Task: estimate the PBEsol result for H at the coincidence interface of Al(111) with Al2-terminated α-Al2O3(0001) (one impurity atom per 0.83 nm², near-coincidence match of 3:1 surface cells, in-plane rotation 30°, misfit accommodated by straining Al2O3 2.8% and 2.8%) (remark: not checked against measurements; an idealized interface, with no sites tried inside the Al2O3; the interface's composition is only metastable).
Answer: minimum segregation energy over all sites, relative to an interstitial site in bulk Al (negative if bound) -0.56 eV